First-principles data

Task: estimate the HISS result for a (101)-oriented film of RuIrCu (about 10 Å thick, with nickel in place of the outermost copper).
Answer: density of states within about 0.2 eV of the Fermi level 0.627 states/eV per atom

Task: estimate the DFT (LDA) result for a neutral Se vacancy (next to 4 Sr and 2 Y) in Sr4YSe5 in I4/m (30-atom cell).
Answer: density of states within about 0.4 eV of the Fermi level 0.323 states/eV per atom

Task: estimate the DFT (LDA) result for Sn_{Si} in BeAg2SiTe4 in I-4 (1/4 substitution) (remark: doubtful: it includes the strain energy of another functional's geometry).
Answer: substitution energy -0.15 eV

Q: What does PET-OMat-S (machine-learned potential) give for a (010)-oriented surface of Tl5BiSe4 in C2/m (4.3 Å thick)?
A: The surface energy is 0.12 J/m2.

Q: What does rVV10 give for a two-dimensional (2D) nanosheet of W2Mo3S5Se5 in Cm (1 monolayer)?
A: The energy of formation is -0.66 eV/atom.

Task: estimate the rev-vdW-DF2 result for Sr3In2As4 in C2/m (remark: doubtful: it includes the strain energy of another functional's geometry).
Answer: energy of formation -0.81 eV/atom

Task: estimate the DFT-r2SCAN result for a (101)-oriented surface of Zr4CoPd in P4/mcc (8.3 Å thick).
Answer: work function 3.50 eV

Q: What does DFT-HSE06 give for CsTlCu2Cl4 in I222?
A: The volume is 33.1 Å³/atom.